First-principles data

Formula	Case	Theory	Remark	Thermochemical threshold energy at 0 K [eV]
Cl⁻ production by DEA to gas-phase SnFCl2 with SnFCl as the neutral fragment	-	PBE0-D3(BJ)//ωB97X-D3(BJ)	not checked against measurements	-1.72
gas-phase dissociative ionization e⁻ + PdCp(OH) → Pd(OH) + Cp⁺ + 2 e⁻	-	r²SCAN-D4//ωB97X-D3(BJ)	not checked against measurements; a ground state's spin is unsure	10.77
gas-phase dissociative ionization e⁻ + SiMe3(SMe) → SiMe2(SMe) + CH3⁺ + 2 e⁻	-	ωB97M-V//ωB97X-D3(BJ)	not checked against measurements	13.67
gas-phase ion-pair formation e⁻ + La(OMe) → La⁺ + OCH3⁻ + e⁻	-	r²SCAN-D4//ωB97X-D3(BJ)	not checked against measurements; an atom's spin-orbit lowering may be too small	8.81
gas-phase dissociative ionization e⁻ + SiMe(OMe) → SiMe⁺ + OCH3 + 2 e⁻	-	PBE0-D3(BJ)//ωB97X-D3(BJ)	not checked against measurements	11.57
gas-phase DEA pathway of Si(GeH3)Cl3 with SiCl3⁻ as the ionic fragment and GeH3 as the neutral fragment	-	CCSD(T)//ωB97X-D3(BJ)	not checked against measurements	0.28
electron-induced loss of a singly charged iodine cation from gas-phase CuI2 leaving neutral CuI and 2 free electrons	-	B2GP-PLYP-D3(BJ)//ωB97X-D3(BJ)	not checked against measurements; the double hybrid and the other functionals disagree	10.97
gas-phase dissociative ionization e⁻ + EtCHO → C2H5 + HCO⁺ + 2 e⁻	parent molecule: propanal	r²SCAN-D4//ωB97X-D3(BJ)	-	11.71
electron-attachment-induced fragmentation of vapor-phase CH2ClBr into CHClBr⁻ and neutral H	-	ωB97M-V//ωB97X-D3(BJ)	not checked against measurements	2.55
electron-induced loss of a singly charged oxygen cation from gas-phase S(O)H2 leaving neutral H2S and 2 free electrons	-	CCSD(T)//ωB97X-D3(BJ)	not checked against measurements	16.17
O⁻ production by DEA to gas-phase AsO2Cl with AsOCl as the neutral fragment	-	CCSD(T)//ωB97X-D3(BJ)	not checked against measurements	1.50
gas-phase dissociative ionization e⁻ + SiF3(NHtBu) → SiF3 + NHtBu⁺ (rearranged) + 2 e⁻	-	B2GP-PLYP-D3(BJ)//ωB97X-D3(BJ)	not checked against measurements	9.77